Simulation summary

With LAK ΔSCF on r²SCAN geometries, we obtain for a Hf atom (bonded to 6 O at 2.02 to 2.22 Å and 1 N at 2.59 Å; bonded to the added O; 2.6 Å into the monoclinic HfO2(010) from the electrode's outer plane) at interstitial O (2.1 Å into the monoclinic HfO2(010) from the electrode's outer plane) in a stack of m-phase HfO2(010) film between TiN(001) contacts (remark: atoms' shifts narrowly missed their lab check; one small model of the interface; the stack has a lower, rebuilt form; includes a wider rearrangement of the stack; atoms move off their sites; without the defect, a final state screened by an electron from the metal, up to 1 eV under the poorly screened one; a final state screened by an electron from the metal, up to 1 eV under the poorly screened one; the frozen core made Hf's shifts 21% too large in test molecules) an EB(Hf 4f, with defect) − EB(Hf 4f, same atom without defect) of 0.12 eV.

With HSE06 ΔSCF on r²SCAN geometries, we obtain for a defect pair of a F atom occupying an O lattice site and an In atom occupying a Hf lattice site in m-HfO2 (charge 0, on the O site with 3 Hf at 2.04 to 2.14 Å, atom: Hf with 6 O at 2.05 to 2.19 Å and 1 F at 2.15 Å, 2.1 Å from the defect) (remark: such values missed their lab check, which had only other elements; the frozen core may make Hf's shifts 10 to 20% too large) a Hf 4f core-level binding energy shift from the defect-free crystal of 0.34 eV.

With r²SCAN ΔSCF, we obtain for N on O's site next to N on O's site in HfSiO4 [I41/amd] (charge 0, atom: Hf with 2 N at 2.06 to 2.23 Å and 6 O at 2.08 to 2.40 Å, 2.1 Å from the defect) (remark: such values missed their lab check, which had only other elements; the frozen core may make Hf's shifts 10 to 20% too large) a Hf 4f core-level binding energy shift from the defect-free crystal of -0.97 eV, an initial-state Hf 4f binding-energy shift with respect to the pristine crystal of -0.83 eV and a screening contribution to the Hf 4f binding-energy shift with respect to the pristine crystal of -0.14 eV.

Calculations on Sc on Hf's site in HfZrO4 [Pc] (polar orthorhombic phase, Hf and Zr in alternate (001) planes, charge -1, atom: Hf with 7 O at 2.05 to 2.26 Å, 3.5 Å from the defect) with HSE06 ΔSCF on r²SCAN geometries (remark: such values missed their lab check, which had only other elements; the frozen core may make Hf's shifts 10 to 20% too large) yield a Hf 4f core-level binding energy shift from the defect-free crystal of -0.21 eV.

Calculations on a Hf atom (bonded to 1 H at 1.98 Å and 6 O at 2.03 to 2.30 Å; bonded to the added H; 5.7 Å into the amorphous HfO2 from the interface) at interstitial H (charge -1; 4.2 Å into the amorphous HfO2 from the interface) in a stack of a-HfO2/a-Al2O3 stack with PBEsol ΔSCF on HSE06 geometries (remark: atoms' shifts narrowly missed their lab check; one small model of the interface; includes a wider rearrangement of the stack; the frozen core made Hf's shifts 21% too large in test molecules) yield a ΔBE(Hf 4f) vs. the interior mean of defect-free amorphous HfO2 of -0.52 eV, an initial-state Hf 4f CLS vs. the mean line of the defect-free a-HfO2 interior of -0.49 eV and a final-state contribution to the Hf 4f core-level shift relative to the mean line inside defect-free amorphous HfO2 of -0.03 eV.